Simulation summary

Crystal & Space group & Theory & Result & observed \\
\hline
In$_{4}$Pt$_{2}$Ac & Pnma & r2SCAN & density 11.14 g/cm³; energy above competing phases 9 meV/atom; cohesive energy 4.25 eV/atom; states at Fermi level 0.36 per eV per atom & - \\
D023 Al$_{3}$Hf & - & rev-vdW-DF2 & density 6.33 g/cm³; energy above competing phases -67 meV/atom; states at Fermi level 0.29 per eV per atom & density = 6.31 g/cm³ (X-ray) \\
GdHI$_{2}$ & P6$_{3}$/mmc & r2SCAN+rVV10 & density 6.30 g/cm³; energy above competing phases -88 meV/atom; cohesive energy 3.75 eV/atom & - \\
Co$_{3}$MoTi$_{4}$ & P4/mmm & r2SCAN & density 6.90 g/cm³; energy above competing phases 30 meV/atom; cohesive energy 5.12 eV/atom; states at Fermi level 0.66 per eV per atom & - \\
Ca$_{6}$N$_{3}$IBr$_{2}$ & P$\bar{3}$m1 & r2SCAN & density 3.72 g/cm³; energy above competing phases 4 meV/atom; cohesive energy 4.12 eV/atom & - \\
TiLi$_{11}$As$_{5}$ & Cm & r2SCAN & density 2.91 g/cm³; energy above competing phases 12 meV/atom; cohesive energy 2.97 eV/atom & - \\
perovskite ScHoO$_{3}$ & - & HSE06 & density 7.08 g/cm³; energy above competing phases 34 meV/atom & - \\
Be$_{2}$GeSiP$_{4}$ & I$\bar{4}$ & r2SCAN & density 2.95 g/cm³; energy above competing phases 0 meV/atom; cohesive energy 4.11 eV/atom & - \\